Within r2SCAN + spin-orbit coupling, Ti<sub>2</sub>Mn<sub>2</sub>Fe<sub>2</sub>GeSi (P-4m2) is found to have a magnetocrystalline anisotropy constant of -0.027 MJ/m³ and a magnetic anisotropy energy (MAE) of -0.0045 meV per magnetic atom. Within r2SCAN + spin-orbit coupling, CrCoAs<sub>2</sub> (Pmn2<sub>1</sub>) is found to have a magnetocrystalline anisotropy constant of 0.12 MJ/m³, a magnetic anisotropy energy (MAE) of 0.024 meV per magnetic atom, an anisotropy field of 0.48 T, a hardness parameter κ of 0.61 and a theoretical (BH)_max of 84 kJ/m³. Within r2SCAN + spin-orbit coupling, MoMnNi<sub>14</sub> (P4/mmm) is found to have a magnetocrystalline anisotropy constant of 0.46 MJ/m³, a magnetic anisotropy energy (MAE) of 0.039 meV per magnetic atom, an anisotropy field of 1.5 T, a hardness parameter κ of 1.00 and a theoretical (BH)_max of 116 kJ/m³. HfFeRhGa (F-43m) was studied in r2SCAN + spin-orbit coupling, where its magnetocrystalline anisotropy constant equals 0.52 MJ/m³ and its magnetic anisotropy energy (MAE) equals 0.19 meV per magnetic atom. Rh<sub>5</sub>Pt<sub>6</sub>In (Cmmm) was studied in r2SCAN + spin-orbit coupling, where its magnetocrystalline anisotropy constant equals 0.30 MJ/m³ and its magnetic anisotropy energy (MAE) equals 0.067 meV per magnetic atom. TaNbFe (Ima2) was studied in r2SCAN + spin-orbit coupling, where its magnetocrystalline anisotropy constant equals 0.11 MJ/m³. Within r2SCAN + spin-orbit coupling, VAlB (Cmcm) is found to have a magnetocrystalline anisotropy constant of 0.056 MJ/m³. Within r2SCAN + spin-orbit coupling, ScFeP (Pnma) is found to have a magnetocrystalline anisotropy constant of 0.20 MJ/m³, a magnetic anisotropy energy (MAE) of 0.055 meV per magnetic atom, an anisotropy field of 0.94 T, a hardness parameter κ of 0.93 and a theoretical (BH)_max of 58 kJ/m³. Within r2SCAN + spin-orbit coupling, FeIr<sub>2</sub>Cu (C2/m) is found to have a magnetocrystalline anisotropy constant of 2.07 MJ/m³ and a magnetic anisotropy energy (MAE) of 0.69 meV per magnetic atom. Within r2SCAN + spin-orbit coupling, Cr<sub>3</sub>FeRh<sub>4</sub> (I4/mmm) is found to have a magnetocrystalline anisotropy constant of -1.40 MJ/m³ and a magnetic anisotropy energy (MAE) of -0.23 meV per magnetic atom. TaCo<sub>4</sub>Zn<sub>3</sub> (I4/mmm) was studied in r2SCAN + spin-orbit coupling, where its magnetocrystalline anisotropy constant equals 0.59 MJ/m³ and its magnetic anisotropy energy (MAE) equals 0.091 meV per magnetic atom. Ti<sub>2</sub>VAl (Cmcm) was studied in r2SCAN + spin-orbit coupling, where its magnetocrystalline anisotropy constant equals 0.025 MJ/m³, its magnetic anisotropy energy (MAE) equals 0.0098 meV per magnetic atom, its anisotropy field equals 0.18 T, its hardness parameter κ equals 0.52 and its theoretical (BH)_max equals 23 kJ/m³.